Computed values

With PBEsol + a Boltzmann size-effect model, we obtain for Li2PdIn (No. 216) (averaged over orientations, single crystal with fully diffuse surfaces) (remark: not checked against measurements; its bulk resistivity comes from a calculation that missed its lab check) a square-wire resistivity at 295 K and 5 nm linewidth of 25.2 uOhm cm, a square-wire resistivity at 295 K and 10 nm linewidth of 16.5 uOhm cm, a square-wire resistivity at 295 K and 20 nm linewidth of 12.1 uOhm cm and a square-wire resistivity at 295 K and 50 nm linewidth of 9.57 uOhm cm.
With r2SCAN + a Boltzmann size-effect model, we obtain for YNi4B (P6/mmm) (averaged over orientations, single crystal with fully diffuse surfaces) (remark: not checked against measurements; its bulk resistivity comes from a calculation that missed its lab check) a square-wire resistivity at 295 K and 5 nm linewidth of 63.8 uOhm cm, a square-wire resistivity at 295 K and 10 nm linewidth of 42.8 uOhm cm, a square-wire resistivity at 295 K and 20 nm linewidth of 32.2 uOhm cm and a square-wire resistivity at 295 K and 50 nm linewidth of 26.0 uOhm cm.
Calculations on D022 Al3Ta (I4/mmm) ((100) top surface, current in that plane and perpendicular to [010], single crystal with fully diffuse surfaces, D022 structure) with r2SCAN + a Boltzmann size-effect model (remark: not checked against measurements; its bulk resistivity comes from a calculation that missed its lab check) yield a square-wire resistivity at 295 K and 5 nm linewidth of 105 uOhm cm, a square-wire resistivity at 295 K and 10 nm linewidth of 68.9 uOhm cm and a square-wire resistivity at 295 K and 20 nm linewidth of 48.8 uOhm cm.
With r2SCAN + a Boltzmann size-effect model, we obtain for CuS2 (Pnnm) ((010) top surface, current along [001], single crystal with fully diffuse surfaces) (remark: not checked against measurements; its bulk resistivity comes from a calculation that missed its lab check) a square-wire resistivity at 295 K and 5 nm linewidth of 48.0 uOhm cm, a square-wire resistivity at 295 K and 10 nm linewidth of 35.8 uOhm cm and a square-wire resistivity at 295 K and 20 nm linewidth of 29.7 uOhm cm.